DFT results

compound & case & functional & remark & log10 θ$_{eq}$ of the intact molecule at 250 °C, neglecting reactions \\
\hline
amorphous SiO$_{2}$ surface with an OH density of 4.1 nm⁻² & bis(cyclopentadienyl)ruthenium adsorbed on a full inhibitor layer of bis(dimethylamino)dimethylsilane (bound by SiMe2(NMe2)2 + H* → SiC4H12N* + C2H7N; 2.1 per nm²), 1.45 nm² cell, gas at 10 Pa & transition-state theory on ωB97M-V//r2SCAN+rVV10 & not checked against measurements; one patch of a glass that a learned potential made; the slab has a lower form; with estimated vibrations & -5.3 \\